First-principles data

1. Li2AlInSeS3 (space group P1): HSE06 (remark: doubtful: it includes the strain energy of another functional's geometry) alloy formation enthalpy from the C2 parent compounds Li2Al2SeS3 and Li2In2SeS3 -0.608 meV/atom